{"compound": "Sc4Pd2HgIn", "space_group": "C2/m", "method": "PBEsol", "density of states within about 0.4 eV of the Fermi level [states/eV per atom]": 0.856}